When a Si atom (bonded to 3 O at 1.59 to 1.91 Å and 1 C at 1.87 Å; 2.7 Å from the defect's centre; 0.7 Å into the amorphous SiO2 from the interface) at an O vacancy (charge +2; 0.3 Å into the amorphous SiO2 from the interface) in a stack of SiO2 on (1-100) 4H-SiC is calculated with PBEsol ΔSCF on HSE06 geometries (remark: atoms' shifts narrowly missed their lab check; one small model of the interface; the frozen core made Si's shifts 12% too large in test molecules), the Si 2p BE shift vs. the same atom without the defect is 1.69 eV, the initial-state part of the defect-induced Si 2p BE shift (same atom, with vs. without the defect) is 1.96 eV and the final-state (screening) contribution to the Si 2p binding energy shift relative to the same atom in the defect-free structure is -0.27 eV.
We ran HSE06 ΔSCF on a Si atom (bonded to 1 H at 1.45 Å and 3 O at 1.61 to 1.71 Å; bonded to the added H; 1.2 Å into the amorphous SiO2 from the SiO2/Hf0.5Zr0.5O2 interface nearest the channel's lower face) at interstitial H (charge -1; 2.2 Å into the amorphous SiO2 from the SiO2/Hf0.5Zr0.5O2 interface nearest the channel's lower face) in a stack of Hf0.5Zr0.5O2/SiO2 bilayer on (001) silicon (remark: atoms' shifts narrowly missed their lab check; one small model of the interface; the frozen core made Si's shifts 12% too large in test molecules; includes this model's interface dipole) and found that its BE(Si 2p) − mean BE(Si 2p inside defect-free Si) is 2.74 eV.
When a Si atom (bonded to 3 O at 1.58 Å and 1 H at 1.61 Å; bonded to the added H; 5.1 Å into the amorphous SiO2 from the interface) at an O vacancy with added H (charge +1; 5.7 Å into the amorphous SiO2 from the interface) in a stack of amorphous SiO2 on amorphous InGaZnO4 (model 2) is calculated with PBEsol ΔSCF on HSE06 geometries (remark: atoms' shifts narrowly missed their lab check; one small model of the interface; a final state kept from drawing electrons into an empty level; the frozen core made Si's shifts 12% too large in test molecules), the Si 2p binding energy shift relative to the average inside the defect-free amorphous SiO2 is 1.35 eV, the Si 2p core-level shift in the initial-state approximation, relative to the average for atoms inside the amorphous SiO2 in the absence of the defect is 1.67 eV and the Si 2p binding energy shift arising from final-state effects, relative to the average line inside the amorphous SiO2 in the absence of the defect is -0.32 eV.
We ran r²SCAN ΔSCF on HSE06 geometries on a Si atom (bonded to 1 S at 2.15 Å and 3 Si at 2.30 to 2.36 Å; bonded to the added S; 0.9 Å into the Si from the interface) at a Si dangling bond (backed by three Si, a centre of the Pb family) with added SH (charge 0; 0.3 Å into the amorphous SiO2 from the interface) in a stack of SiO2 on (001) silicon (model 3) (remark: atoms' shifts narrowly missed their lab check; one small model of the interface; the frozen core made Si's shifts 12% too large in test molecules) and found that its BE(Si 2p) − mean BE(Si 2p inside defect-free Si) is 0.34 eV.